According to HSE06, the Sc-La pair (Sc_Zr–La_Zr) in m-O₂Zr (charge -1, spin 1/2, about C1 symmetry, nucleus: O with 1 O at 2.12 Å, 3 Zr at 2.18 to 2.21 Å and 1 Sc at 2.66 Å, 2.12 Å from the atom with the most spin) (remark: this charge is never the stable one) has a principal ¹⁷O hyperfine value (smallest in size) of -0.37 MHz, a principal ¹⁷O hyperfine value (middle in size) of -1.03 MHz, a principal ¹⁷O hyperfine value (largest in size) of -230 MHz and a core-polarization part of the isotropic ¹⁷O hyperfine coupling of 65.9 MHz.
According to r2SCAN on HSE06 geometries, Ni replacing Ti in tetragonal O₃SrTi (charge -1, spin 1/2, about C1 symmetry, nucleus: O with 1 Ni at 1.91 Å, 1 Ti at 1.99 Å and 4 Sr at 2.62 to 2.80 Å, 1.91 Å from the atom with the most spin) (remark: some of the distortion may be the host's own) has a quadrupole coupling eQVzz/h of ¹⁷O of -6.22 MHz and a net spin on the atom (in its Voronoi cell) of -0.026 electrons.
According to r2SCAN-D4//ωB97X-D3(BJ), the gas-phase dissociation Ti(OMe)4(OMe2) → Ti(OMe)3(OMe2) + OCH3 (remark: not checked against measurements) has a bond dissociation energy at 0 K of 4.11 eV.
At the r2SCAN level, oxygen interstitial in low-density a-InGaZnO₄ with a density of 4.75 g cm⁻³ (at a site where it rests at charge 0 as a peroxide ion, with O bonded to Ga at 1.90 Å, In at 2.28 Å, and O bonded to Zn at 2.15 Å, In at 2.25 Å, In at 2.26 Å) (remark: a learned potential made the glass; not checked against measurements, and a related check on crystals missed; one site in one model; includes a lasting rearrangement of the glass) shows a transition level above valence band (0/-2) of 0.29 eV.
According to HSE06, the Zr-Ti pair (Zr_Hf–Ti_Hf) in monoclinic HfO₂ (space group P2₁/c) (charge -1, spin 1/2, about C1 symmetry, nucleus: Zr with 7 O at 2.03 to 2.29 Å, part of the defect, 3.85 Å from the atom with the most spin) (remark: hardly checked against measurements for such a metal; the isotropic part is numerically unsure by about 3 MHz; the isotropic part lacks core polarization) has a principal ⁹¹Zr hyperfine value (smallest in size) of -0.05 MHz, a principal ⁹¹Zr hyperfine value (middle in size) of 0.22 MHz and a principal ⁹¹Zr hyperfine value (largest in size) of -0.64 MHz.
At the DD-RSH-CAM level, Ge on Al's site in InAl3As4 (space group P-43m) (an ordered alloy) (remark: this method missed its lab check) shows a transition level above valence band (+1/0) of 1.78 eV, a transition level below conduction band (+1/0) of 0.48 eV, a transition level above valence band (0/-1) of 2.09 eV and a transition level below conduction band (0/-1) of 0.16 eV.
According to PBE0-D3(BJ)/SMD//B3LYP-D4, H₃PO₄-mediated aqueous cleavage of the Si-O bond of Si(OH)₂-O in a Si(OH)₂O(SiH₂O)₃ ring cluster for SiO₂, with H₃O⁺ (explicit solvation by 3 extra waters, 1 molar etchant in preassociated form, associative channel) (remark: this method missed its lab check; in ωB97M-V/SMD it lies below a neighboring minimum, so is no barrier from that side) has a Gibbs energy of the second transition state relative to the separated reactants (H transfer, 25 °C) of 57.8 kJ/mol.
At the HSE06 on r2SCAN geometries level, the F-43m phase of SiGe with Mg-for-Ge substitution at 6.25% of the Ge positions (doping level 1.5×10²¹ cm⁻³) (ordered alloy, neutral dopants in a periodic supercell, undoped r2SCAN lattice parameters, without SOC) (remark: not checked against measurements; its carriers are neither clearly free nor bound; the valence band edge is ill-defined) shows a theoretical mean energy of the minority-spin impurity band in the gap (above the valence band edge) of 0.24 eV, a theoretical bottom of the minority-spin impurity band in the gap (above the valence band edge) of -0.02 eV, a theoretical top of the minority-spin impurity band in the gap (above the valence band edge) of 0.74 eV, a filling of the minority-spin impurity band in the gap of 13 %, a share on Mg of the minority-spin impurity band in the gap of 6 % and a share on Mg's neighbors of the minority-spin impurity band in the gap of 37 %.
At the r2SCAN ΔSCF level, the C-Be pair (C_O–Be_Ga) in beta-Ga₂O₃ (space group C2/m) (charge +1, on the O site with 3 Ga at 1.84 to 1.94 Å and the Ga site with 4 O at 1.84 to 1.87 Å, atom: Be with 2 O at 1.52 to 1.55 Å and 1 C at 1.68 Å, part of the defect) (remark: such values missed their lab check, which had only other elements) shows a core-level Be 1s binding-energy shift (relative to Be on Ga's site at charge -1) of -0.12 eV.
According to PBEsol, a perovskite (SrTiO₃)_8 cell with Bi occupying 1 and Na occupying 1 of the Sr positions (minimum-energy configuration among those sampled, fully optimized, P1 symmetry, a ≤ b ≤ c in pseudocubic notation, monodomain, clamped-cell response at 0 K) (remark: the same calculation in r2SCAN+rVV10 missed its lab check; a very soft mode makes the permittivity uncertain along one axis; functionals disagree over twofold along one direction; functionals give different space groups; the cell is polar, so this may be a frozen ferroelectric's response; omits the quantum motion that keeps real SrTiO3 non-polar) has a mean static permittivity of 116, a static permittivity along a of 127, a static permittivity along b of 159 and a static permittivity along c of 63.5.
According to HSE06, Tc replacing Al in AlN (charge +1, spin 1/2, about Cs symmetry, nucleus: Al with 4 N at 1.86 to 1.95 Å, 2.93 Å from the atom with the most spin) has a quadrupole coupling eQVzz/h of ²⁷Al of 8.17 MHz, a field-gradient asymmetry η of 0.46, a net spin on the atom (in its Voronoi cell) of 0.010 electrons, a net s spin on the atom (in its PAW sphere) of 0.003 electrons, a net p spin on the atom (in its PAW sphere) of 0.004 electrons and a net d spin on the atom (in its PAW sphere) of 0.003 electrons.
At the r2SCAN level, the vacancy-Sc pair (V_O–Sc_Ce) in ceria (CeO₂) (q = +1) shows a Bader charge of O (mean over 2 atoms 1.9 Å from the defect's centre) of -1.25 e, a Bader charge of O (one atom 2.0 Å from the defect's centre) of -1.25 e, a Bader charge of O (mean over 3 atoms 2.9 Å from the defect's centre) of -1.21 e, a Bader charge of Ce (mean over 3 atoms 3.1 Å from the defect's centre) of 2.36 e, a Bader charge of O (mean over 4 atoms 3.4 Å from the defect's centre) of -1.22 e and a Bader charge of O (mean over 3 atoms 4.4 Å from the defect's centre) of -1.18 e.
According to ωB97X-D3(BJ), the transition state of the gas-phase protolysis Ni(CH2CHCH2)Cp + CH3CH2OH → Ni(CH3CH2O)Cp + CH3CHCH2 (singlet PES) (remark: spin-contaminated) has a Ni-C distance (breaking bond) of 2.06 Å, a Ni-C Mayer bond order (breaking bond) of 0.96, a H-O distance (breaking bond) of 1.25 Å, a H-O Mayer bond order (breaking bond) of 0.37, a Ni-O distance (forming bond) of 1.89 Å and a Ni-O Mayer bond order (forming bond) of 0.58.
According to r2SCAN with HSE06 band edges, C on Y's site in rhombohedral YOF (space group R-3m) (remark: the carriers may be the host's own; a charge may not be stable; this method missed its lab check) has a lowest stable charge of -5 e.
At the r2SCAN+rVV10 level, a (111) BaTiO₃/BaSnO₃ perovskite SL (repeated bilayers of 3 and 1 cation planes, free of stress, C2 symmetry, pseudocubic axes a, b, c from shortest to longest) (remark: this method missed its lab check; functionals disagree on whether it's polar; the cell is polar, so this may be a frozen ferroelectric's response) shows a soft-mode frequency along a of 46 cm-1, a soft-mode frequency along b of 46 cm-1, a soft-mode frequency along c of 46 cm-1, a soft-mode share of the ionic permittivity along a of 0.96, a soft-mode share of the ionic permittivity along b of 0.39 and a soft-mode share of the ionic permittivity along c of 0.39.
At the HSE06 on r2SCAN geometries level, an O atom (bonded to 1 In, 2 Ga and 1 Zn; 2.87 Å from the defect) at interstitial H (charge -1; as a hydroxyl; nearest metals Zn at 2.3 Å, Ga at 2.6 Å, In at 2.7 Å, In at 2.7 Å and In at 2.8 Å) in amorphous In-Ga-Zn oxide (In:Ga:Zn = 1:2:1) (remark: such values missed their lab check; a learned potential made the glass; metals trap two of the electrons, and in HSE06 such forms are almost never as stable as charge +1; includes a lasting rearrangement of the glass) shows a quadrupole coupling C_Q of ¹⁷O of 2.88 MHz.